Calculated properties

When a (100) slab of niobium disulfide (NbS2) [P4_2/mnm, #136] (film 9.0 angstroms in thickness) is calculated with DFT-PBEsol, the surface energy is 0.6 J/m2. When ScGe2NbTe8 [Cm, #8] is calculated with DFT-PBEsol, the lattice constant a is 16.00 Å, the lattice constant b is 3.852 Å, the lattice constant c is 10.83 Å, the density is 6.491 g/cm³, the mean distance to the nearest neighbour is 2.723 Å and the β of the conventional cell is 90.01 °. We ran DFT (LDA) on AuCuSn2 [Pnnm, #58] and found that its density of states within about 0.2 eV of the Fermi level is 0.315 states/eV per atom. We ran PET-OMAD-S+D3(BJ) (machine-learned potential) on AlInSb2 [P-4m2] and found that its elastic Debye temperature is 225.3 K. We ran AM05 on ScZn3 (0001) [P6_3/mmc, #194] (film 4.4 angstroms in thickness) and found that its work function is 3.6 eV. When a neutral Se interstitial in stannite Cu2HgSnSe4 [I-42m] (32-atom cell, from the pure elements) is calculated with PET-MAD-S 1.6 (machine-learned potential), the formation energy is 1.7 eV. When ordered GeS0.5Te0.5 (010) [Cm, #8] (film 6.1 angstroms in thickness) is calculated with DFT-PBE, the surface energy is 0.3 J/m2. We ran DFT-PBE on MgBe3O4 [Cm, #8] and found that its bulk modulus is 170 GPa.